| formula | symmetry | case | method | theoretical band gap [eV] |
|---|---|---|---|---|
| Hf2MnAu9 | P4/mmm | on the lattice of Nb2MnAu9 | PBEsol+DMFT | 0.00 |
| magnesium indium selenide | R-3m, No. 166 | - | HSE06+D3 | 1.36 |